Computed values

## rhombohedral Ir2CoAl4 [No. 166], neutral iridium on the aluminum site (IrAl) (13-fold site), 28-atom cell
DFT-r2SCAN results
mean outward shift of the defect site's first shell of neighbours: 0.011 Å
largest shift of a host atom: 0.100 Å

## MgIr2O6 [P42/mnm], neutral Ir vacancy, 36-atom cell
DFT-r2SCAN results
mean outward shift of the defect site's first shell of neighbours: 0.165 Å
largest shift of a host atom: 0.383 Å

## ScNi2Zn10 [P-1], neutral Sc-on-Ni antisite (site 2 of 2), 26-atom cell
DFT-r2SCAN results
mean outward shift of the defect site's first shell of neighbours: 0.136 Å
largest shift of a host atom: 0.255 Å

## monoclinic K6Fe2O5 [No. 8], neutral missing oxygen atom (VO) (site 3 of 3), 26-atom cell
DFT-HSE06 results
mean outward shift of the defect site's first shell of neighbours: 0.559 Å
largest shift of a host atom: 0.561 Å

## rhombohedral ordered Zr0.5Ti0.5As [No. 160], neutral zirconium on the arsenic site (ZrAs) (6-fold site), 28-atom cell
DFT-r2SCAN results
mean outward shift of the defect site's first shell of neighbours: 0.148 Å
largest shift of a host atom: 0.288 Å

## MoNi3 [P63/mmc], neutral Mo-on-Ni antisite, 24-atom cell
DFT-r2SCAN results
mean outward shift of the defect site's first shell of neighbours: 0.038 Å
largest shift of a host atom: 0.082 Å

## Sb6STe8 [Cm], neutral Te vacancy (site 5 of 5), 30-atom cell
r²SCAN+D3(BJ) results
mean outward shift of the defect site's first shell of neighbours: -0.143 Å
largest shift of a host atom: 0.650 Å

## tetragonal Cs2TeCl4Br2 [No. 139], neutral missing chlorine atom (VCl), 36-atom cell
DFT-r2SCAN results
mean outward shift of the defect site's first shell of neighbours: -0.260 Å
largest shift of a host atom: 0.260 Å

## monoclinic Sn3PtS4Se4 [No. 6], neutral missing tin atom (VSn) (next to 2 S and 4 Se), 24-atom cell
r²SCAN+D3(BJ) results
mean outward shift of the defect site's first shell of neighbours: -0.323 Å
largest shift of a host atom: 1.042 Å

## tetragonal Ta2Pt9Al [No. 123], neutral missing platinum atom (VPt) (site 2 of 4), 24-atom cell
DFT-r2SCAN results
mean outward shift of the defect site's first shell of neighbours: -0.043 Å
largest shift of a host atom: 0.077 Å

## monoclinic NbWS3Te [No. 6], neutral missing tungsten atom (VW), 36-atom cell
r²SCAN+D3(BJ) results
mean outward shift of the defect site's first shell of neighbours: 0.023 Å
largest shift of a host atom: 0.254 Å

## GaB3N2P2 [Cm], neutral Ga-on-P antisite (next to 3 B), 32-atom cell
r²SCAN+rVV10 results
mean outward shift of the defect site's first shell of neighbours: 0.127 Å
largest shift of a host atom: 0.206 Å